First-principles data

At the r2SCAN+rVV10 level, ErH₂(BH₄) in I4/mmm, No. 139 (remark: 4f moments left out) shows a net magnetic moment μ of 0.00 μB per atom.

According to r2SCAN, hexagonal OsRe$_{3}$N in P$\bar{6}$m2, #187 has a net magnetic moment μ of 0.00 μB per atom.

According to r2SCAN, orthorhombic NiCrC in Pnma, #62 (remark: the magnetic order is undecided) has a net magnetic moment μ of 0.03 μB per atom.

According to r2SCAN, trigonal Sn$_{2}$InV$_{9}$ in P$\bar{3}$c1, #165 has a net magnetic moment μ of 0.00 μB per atom.

According to r2SCAN, hexagonal FeMn$_{3}$Ta$_{2}$ in P6$_{3}$/mmc, #194 has a net magnetic moment μ of 0.00 μB per atom.

According to r2SCAN, GeIrO4 in P21/c has a net magnetic moment μ of 0.00 μB per atom.

At the r2SCAN level, monoclinic Zn$_{2}$Sr$_{3}$O$_{5}$ in C2, #5 shows a net magnetic moment μ of 0.00 μB per atom.

According to r2SCAN, hexagonal V$_{4}$YS$_{8}$ in P6$_{3}$/mmc, #194 (remark: the magnetic order is undecided) has a net magnetic moment μ of 0.00 μB per atom.

At the r2SCAN level, monoclinic AlGa$_{2}$B$_{3}$ in P2$_{1}$/m, #11 shows a net magnetic moment μ of 0.00 μB per atom.

At the r2SCAN+U level, Li2V3O5 in C2/m shows a net magnetic moment μ of 0.00 μB per atom.

At the r2SCANh level, rhombohedral Sm$_{4}$Ba$_{3}$O$_{9}$ in R$\bar{3}$c, #167 (remark: 4f moments left out) shows a net magnetic moment μ of 0.00 μB per atom.

According to r2SCAN, Sr2MoOS3 in Pc has a net magnetic moment μ of 0.00 μB per atom.